DFT results

berlinite-type gallium(III) phosphate, biaxial ε∥ = +2%, (0001) plane | DFT (PBE) | electron effective mass: 0.52 electron masses
cubic CdAgSb (space group #216) | DFT (PBEsol) | volume: 23 Å³ per atom
trigonal ordered In0.75Ga0.25Se0.75S0.25 (space group #156), biaxial ε∥ = -1.5%, (0001) plane | SevenNet-l3i5+D3(BJ) (machine-learned potential) | volume: 27 Å³ per atom
trigonal ordered Ga0.5Al0.5N (space group #156) | AM05 | calculated band gap: 2.7 eV